Fe3 Ni2 Pt1 (P4/mmm) was studied in DFT-LDA, where its theoretical energy band gap equals 0.0 eV.
A (11-20)-oriented surface of ordered TaW0.5Mo0.5P2 (P-6m2) (4.9-Å-thick slab) was studied in HSE06 hybrid DFT, where its theoretical energy band gap equals 0.0 eV.
A neutral niobium-site vacancy (V_Nb) (site 2 of 2) in N7 Nb3 Ti4 (C2/m) (cell size N_atoms = 42) was studied in DFT (PBEsol), where its electronic DOS in a window of about ±0.4 eV centered on the Fermi energy equals 0.369 states/eV per atom.
Within r2SCAN meta-GGA, Ir1 Rh2 V1 Y2 (C2/m) is found to have a formation energy per atom of -0.8 eV/atom.
Within DFT (PBEsol), a (0 0 1)-oriented surface of Al2 Ge1 O5 (Cmcm) (9.4-Å-thick slab) is found to have an ionisation energy of 8.2 eV.
Within DFT (PBEsol), Ag1 Al8 Cu1 Ir2 Sc4 (Cm) is found to have a formation energy per atom of -0.6 eV/atom.
Within DFT (PBEsol), Co2 Ni6 Pt1 (C2/m) is found to have a lattice parameter along the a axis of 7.909 angstrom, a b of 3.512 angstrom, a unit-cell edge length c of 7.506 angstrom, a crystallographic density Dx of 11.18 g/cc, an average nearest-neighbour interatomic distance of 2.437 angstrom and a β angle of the conventional unit cell of 108.6 degrees.
Within HSE06 hybrid DFT, the (001) surface of Rb3Cd2Cl7 (I4/mmm) (13.1 Å film) is found to have a surface energy γ of 0.1 J/m2.
Pd2CoNiSn8 (I4/mmm) was studied in r2SCAN meta-GGA, where its electronic DOS in a window of about ±0.4 eV centered on the Fermi energy equals 0.396 states/eV per atom.
Within DFT (PBEsol), K3 Na3 Pt3 Sb1 Te5 (Cm) (two dopants in close proximity) (remark: doubtful: the reference from which the result counts may be unsound) is found to have a pair interaction energy (negative = attractive) of -0.258 eV.
CeTi2O6 (P-31m) was studied in MACE-MPA-0 (machine-learned potential), where its incompressibility equals 155 GPa.
Substitutional aluminum on the zinc site (Al_Zn) (site 2 of 3) in S2 Se1 Zn3 (P21) (site fraction 1/12) was studied in HSE06 hybrid DFT, where its energy of substitution equals 1.6 eV.
MgZnO2 (P2/m) was studied in r2SCAN meta-GGA, where its lattice parameter along the a axis equals 5.186 angstrom, its b equals 2.999 angstrom and its unit-cell edge length c equals 9.936 angstrom.
ordered Sc0.25In0.25Al0.5N (C2/m) was studied in DFT (PBEsol), where its incompressibility equals 223 GPa.
A neutral oxygen-site vacancy (V_O) (site 1 of 3) in nickel(II) diselenite (C2/c) (cell size N_atoms = 32) was studied in r2SCAN meta-GGA, where its net magnetic moment of the simulation cell (spin only) equals 0.000 μB and its maximum site-projected spin moment equals 1.698 μB.
The (100) surface of Cs2HgClBr3 (Immm) (10.9 Å film) was studied in DFT-LDA, where its CBM depth below vacuum equals 4.1 eV.
Within SevenNet-0 (machine-learned potential), substitutional vanadium on the silicon site in wurtz-stannite Cu2HgSiS4 (site fraction 1/4) is found to have an energy of substitution of -0.4 eV.
Within DFT (PBEsol), Fe2 Ni6 Pd1 (C2/m) is found to have an atomic volume of 11 Å3/atom.
Within sX-LDA, As2 Au3 K3 (R-3m) (remark: doubtful) is found to have an average electron effective mass of 0.35 m_e.
Within HSE06 hybrid DFT, a film with its surfaces parallel to the (100) planes of diiron trioxide (roughly 10 Å in thickness, outermost Fe sites occupied by Al) is found to have an ionisation energy of 6.1 eV.
In substituting for Mg in MgYAu2 (P63/mmc) (1 in 8) was studied in DFT (PBEsol), where its electronic DOS in a window of about ±0.4 eV centered on the Fermi energy equals 0.523 states/eV per atom.
ordered CsLiSe0.5S0.5 (P-1) was studied in DFT (PBEsol) (remark: doubtful: it relaxed to a cell whose proportions differ from the given one's by over 8%), where its average electron effective mass equals 0.34 m_e.
Within DFT (PBEsol), substitutional gallium on the silicon site (Ga_Si) (site 1 of 3) in Fe1 Pt3 Si4 Y2 (C222) (site fraction 1/12) is found to have an energy of substitution of 0.2 eV.
Ta10 W1 (C2/m) was studied in PET-OMat-S (machine-learned potential), where its atomic volume equals 18 Å3/atom.